First-principles data

ZnTiIrGa (space group F-43m) was studied in DFT (PBEsol), where its lowest zone-center optical phonon frequency (negative if imaginary) equals 119.6 cm-1 and its signed birefringence (nε − nω) equals 0.000.

Al2PAsO8 (space group Cmmm, #65) (+1.2% [001]/[100] shear strain) was studied in DFT (r2SCAN), where its lowest zone-center optical phonon frequency (negative if imaginary) equals 191.9 cm-1.